formula, system, functional, remark, mean harmonic wavenumber weighted by IR intensity [cm⁻¹]
"hydroxylated α-cristobalite SiO2(101) (single silanols, 4.9 OH/nm²)", "band of the symmetric N-C stretch of CH3 bonded to N (2 modes per cell) at the reacting site after the step O-SiMe3* + ZrCp(NMe2)3 → O-Zr(C5H5)(NMe2)2* + SiMe3(NMe2) (earlier: SiMe3(NMe2) binds at O-H and loses NMe2 as HNMe2), 1.6 nm² surface cell", rev-vdW-DF2, such values missed their lab check in r2SCAN+rVV10; the product may have lower forms, 914